compound; system; method; length of the Cl–Sc bond formed in the reaction, in the product geometry [angstrom]
ScF3(100) (6-fold coordinated site); ligand transfer F* + AlCl(CH3)2 → Cl* + AlF(CH3)2, which hands Cl to a top Sc atom (originally bonded to 6 F), 1.62 nm² surface cell; r²SCAN+rVV10; 2.51